First-principles data

DFT-PBEsol run on (1 0 0)-oriented AgAl₃ surface (space group P4/nmm), 10.1 Å film finished: surface energy σ = 1.1 J m⁻²
hybrid DFT (HSE06) run on (1 1 0)-oriented Mg₃La₄Co₂ surface (space group P2/m), 6.6 Å film (remark: doubtful: it includes the strain energy of another functional's geometry) finished: surface energy σ = 0.9 J m⁻²
DFT (LDA) run on (1 1 0)-oriented ZrTi₄Mn surface (space group C2/m), 7.8 Å film (remark: doubtful: it includes the strain energy of another functional's geometry) finished: surface energy σ = 1.8 J m⁻²
DFT-PBEsol run on (0 0 1)-oriented Nb₈V₂Mo surface (space group C2/m), 10.6 Å film finished: surface energy σ = 2.8 J m⁻²